Calculated properties

## Au3Hg in P-3m1, (0001) surface
r²SCAN results
work function φ: 4.5 eV

## Zn2PbN in P63/mmc
r²SCAN results
Fermi velocity (RMS average): 7.48 10⁵ m/s
a-axis plasma frequency: 6.64 eV
plasma frequency along the b axis: 6.64 eV
intraband plasma frequency for c-axis polarisation: 2.96 eV

## Cu2CdSiSe4 in I-42m
r²SCAN results
cell volume per atom: 22 Å3/atom

## YMnCo4(11-21) in P-6m2
r²SCAN results
work function φ: 3.9 eV

## B2P2O7F2 in P3
r²SCAN results
ε_inf: 2.34
lowest optical phonon frequency ω_opt(Γ): 125 cm^-1
ω_max(Γ) with LO–TO splitting: 1358 cm^-1

## MgBe2Se3 in Cc
DD-RSH-CAM with spin-orbit coupling results
theoretical E_gap: 4.0 eV

## Li2Ag4Te3 in P-3m1
r²SCAN+rVV10 results
mass density: 6.40 g/cc
energy relative to competing phases: 41 meV per atom
E_coh per atom: 3.01 eV per atom

## Au17Al12 in I-43m
GGA-PBEsol results
cell volume per atom: 17 Å3/atom